DFT results

When rock-salt barium oxide (space group Fm-3m, No. 225) is calculated with HSE06, the lattice constant a is 5.529 Å, the density is 6.025 g/cm³, the mean distance to the nearest neighbour is 2.765 Å, the shortest distance from O to its first shell of neighbours is 2.765 Å and the longest distance from O to its first shell of neighbours is 2.765 Å. In experiments on it, a = 5.53 Å (rock salt) and the density is 5.992 g/cm³ (cubic, single crystal, 298 K).
When In2Al4As3P3 (space group P3m1) is calculated with HSE06, the lattice constant a is 4.037 Å, the lattice constant c is 19.82 Å, the density is 3.891 g/cm³, the mean distance to the nearest neighbour is 2.422 Å, the shortest distance from As to its first shell of neighbours is 2.439 Å and the longest distance from As to its first shell of neighbours is 2.634 Å.
We ran r2SCAN on Ni3AgCu2Sn2 (space group R3m) and found that its lattice constant a is 4.274 Å, its lattice constant c is 21.21 Å, its density is 9.630 g/cm³ and its mean distance to the nearest neighbour is 2.558 Å.
When NiIr2Se4 (space group C2/m) (-0.8% uniaxial strain along [001]) is calculated with r2SCAN, the lattice constant a is 12.38 Å, the lattice constant b is 3.744 Å, the lattice constant c is 6.389 Å, the density is 9.875 g/cm³, the mean distance to the nearest neighbour is 2.485 Å and the shortest distance from Ir to its first shell of neighbours is 2.464 Å.
We ran r2SCAN on tetragonal AgCuIn2Te4 (space group I-42m, No. 121) and found that its lattice constant a is 6.368 Å, its lattice constant c is 12.66 Å, its density is 5.897 g/cm³ and its mean distance to the nearest neighbour is 2.667 Å.
When monoclinic BaSrNH (space group Cm, No. 8) is calculated with r2SCAN, the lattice constant a is 6.646 Å, the lattice constant b is 11.42 Å, the lattice constant c is 6.721 Å, the density is 4.686 g/cm³, the mean distance to the nearest neighbour is 2.641 Å and the β of the conventional cell is 90.83 °.
We ran PBEsol on CoNi4Cu3 (space group P2/m) (+2% biaxial strain in the (001) plane) and found that its lattice constant a is 4.384 Å, its lattice constant b is 2.508 Å, its lattice constant c is 8.003 Å, its density is 9.139 g/cm³, its mean distance to the nearest neighbour is 2.441 Å and its shortest distance from Co to its first shell of neighbours is 2.412 Å.
When tetragonal Zr8Rh2FeNi (space group P4212, No. 90) ((001) biaxial strain, ε = -1.5%) is calculated with r2SCAN, the lattice constant a is 6.323 Å, the lattice constant c is 11.36 Å, the density is 7.681 g/cm³, the mean distance to the nearest neighbour is 2.726 Å, the shortest distance from Rh to its first shell of neighbours is 2.718 Å and the longest distance from Rh to its first shell of neighbours is 2.922 Å.
We ran r2SCAN on monoclinic Sn6S5 (space group C2/m, No. 12) ([001] axis strained uniaxially by -1.6%) and found that its lattice constant a is 7.130 Å, its lattice constant b is 12.92 Å, its lattice constant c is 6.481 Å, its density is 5.255 g/cm³, its mean distance to the nearest neighbour is 2.657 Å and its shortest distance from S to its first shell of neighbours is 2.627 Å.
We ran HSE06 on orthorhombic tungsten(VI) oxide (space group Pbcn, No. 60) (P = 8 GPa) and found that its lattice constant a is 7.187 Å, its lattice constant b is 7.497 Å, its lattice constant c is 7.277 Å, its density is 7.855 g/cm³, its mean distance to the nearest neighbour is 1.774 Å and its shortest distance from O to its first shell of neighbours is 1.751 Å. Measurements on WO3 (rhombic, Pbcn) at ambient pressure find a density of 7.16 g/cm³.
We ran r2SCAN on rhombohedral MoNbCSi (space group R3m, No. 160) (P = 3 GPa) and found that its lattice constant a is 3.111 Å, its density is 7.072 g/cm³, its mean distance to the nearest neighbour is 2.264 Å and its mean distance from the Nb site to its 3 nearest neighbours is 2.167 Å.
When Ga4SnSb2Te (space group Fmm2) is calculated with r2SCAN, the lattice constant a is 8.726 Å, the lattice constant b is 26.11 Å, the lattice constant c is 12.39 Å, the density is 5.425 g/cm³, the mean distance to the nearest neighbour is 2.641 Å and the shortest distance from Sn to its first shell of neighbours is 2.600 Å.
We ran HSE06+D3 on monoclinic C12H12O4 (space group C2/m, No. 12) (P = 4.5 GPa) and found that its lattice constant a is 11.95 Å, its lattice constant b is 5.832 Å, its lattice constant c is 5.902 Å, its density is 1.779 g/cm³ and its mean distance to the nearest neighbour is 1.145 Å.
When orthorhombic Mn2SnPb3 (space group Fmm2, No. 42) ((001) biaxial strain, ε = -1.2%) is calculated with PBEsol, the lattice constant a is 5.465 Å, the lattice constant b is 9.479 Å, the lattice constant c is 9.843 Å, the density is 11.08 g/cm³, the mean distance to the nearest neighbour is 2.831 Å and the shortest distance from Mn to its first shell of neighbours is 2.732 Å.
We ran r2SCAN+D3(BJ) on monoclinic CuAsO4 (space group C2/m, No. 12) and found that its lattice constant a is 9.237 Å, its lattice constant b is 2.719 Å, its lattice constant c is 5.923 Å, its density is 5.345 g/cm³, its mean distance to the nearest neighbour is 1.823 Å and its β of the conventional cell is 122.3 °.
When orthorhombic MgCd3O4 (space group Pmmm, No. 47) ((001) biaxial strain, ε = +1.5%) is calculated with HSE06, the lattice constant a is 3.291 Å, the lattice constant b is 4.696 Å, the lattice constant c is 6.489 Å, the density is 7.047 g/cm³, the mean distance to the nearest neighbour is 2.269 Å and the shortest distance from Cd to its first shell of neighbours is 2.287 Å.
When cubic TiCoPtAl (space group F-43m, No. 216) is calculated with r2SCAN, the lattice constant a is 6.067 Å, the density is 9.779 g/cm³ and the mean distance to the nearest neighbour is 2.627 Å.
When Sr3Zn4Si2 (space group C2/m) is calculated with r2SCAN, the lattice constant a is 11.71 Å, the lattice constant b is 4.313 Å, the lattice constant c is 8.779 Å, the density is 4.428 g/cm³, the mean distance to the nearest neighbour is 2.750 Å and the β of the conventional cell is 100.9 °.
We ran r2SCAN on TaV3B4 (space group Cm) (Imm2 order) and found that its lattice constant a is 6.228 Å, its lattice constant b is 6.026 Å, its lattice constant c is 4.388 Å, its density is 8.131 g/cm³ and its mean distance to the nearest neighbour is 2.028 Å.
We ran HSE06 on Sr4PBiO (space group I4mm) and found that its lattice constant a is 4.886 Å, its lattice constant c is 17.26 Å, its density is 4.889 g/cm³ and its mean distance to the nearest neighbour is 2.754 Å.
We ran r2SCAN on monoclinic Ge5Si3C6 (space group Cm, No. 8) and found that its lattice constant a is 23.74 Å, its lattice constant b is 3.245 Å, its lattice constant c is 4.746 Å, its density is 4.810 g/cm³, its mean distance to the nearest neighbour is 1.832 Å and its β of the conventional cell is 101.2 °.
We ran r2SCAN on rhombohedral Hg3Zn2Se5 (space group R3m, No. 160) and found that its lattice constant a is 4.211 Å, its lattice constant c is 52.31 Å, its density is 6.990 g/cm³ and its mean distance to the nearest neighbour is 2.554 Å.
When K4Li2AlGaP4 (space group I222) (at 2 GPa) is calculated with HSE06, the lattice constant a is 6.032 Å, the lattice constant b is 6.026 Å, the lattice constant c is 14.42 Å, the density is 2.476 g/cm³, the mean distance to the nearest neighbour is 2.712 Å and the shortest distance from Ga to its first shell of neighbours is 2.420 Å.
When tetragonal HfNi2Si2 (space group I4/mmm, No. 139) ([110] axis strained uniaxially by +1%) is calculated with r2SCAN, the lattice constant a is 3.739 Å, the lattice constant c is 9.561 Å, the density is 8.749 g/cm³, the mean distance to the nearest neighbour is 2.369 Å, the shortest distance from Si to its first shell of neighbours is 2.245 Å and the longest distance from Si to its first shell of neighbours is 2.295 Å.